[r²SCAN] Al6 O12 W1 in R-3, #148: K = 258 GPa, modulus of rigidity = 170 GPa, Young's modulus (Y) = 417 GPa
[r²SCAN] Ba2PaVO6 in Fm-3m: K = 145 GPa, modulus of rigidity = 69 GPa, Young's modulus (Y) = 178 GPa